HISS predicts that near-interfacial O_i defect in an a-La₂O₃/a-SiO₂ stack (interface 1, 4.4 Å inside the a-La₂O₃, the +2 charge state binding to 2 La and 1 Si, the -2 state to 2 La and 1 Si) (remark: one site in one model; a metastable level in HSE06; includes a wider rearrangement of the stack; the defect moves or rebonds away from this site; the same calculation in HSE06 missed its lab check) has a Fermi level above the amorphous La₂O₃ VBM at which charge states 0 and -1 have equal formation energy of 3.01 eV.
HSE06 gives O-deficient site (V_O) with 2 H added, close to the a-La₂O₃/a-HfO₂ interface (in the amorphous HfO₂, 0.5 Å away from interface 1) (remark: one site in one model; a metastable level; the glass itself may hold the carrier; this method missed its lab check) a Fermi level above the amorphous La₂O₃ VBM at which charge states 0 and -1 have equal formation energy of 4.43 eV and a Fermi level above the amorphous La₂O₃ VBM at which charge states -1 and -2 have equal formation energy of 4.11 eV.